DFT results

## K2MoO4 (C2/m, monoclinic), (0 0 1)-oriented surface, O-terminated, with O and K beneath, from the bulk band edges
r²SCAN results
E_vac − E_VBM: 6.94 eV

## Mg2Sb2Sr (P-3m1, trigonal), (0001)-oriented surface, Mg-terminated, with Sb beneath, from the bulk band edges
r²SCAN+rVV10 results
E_vac − E_VBM: 4.04 eV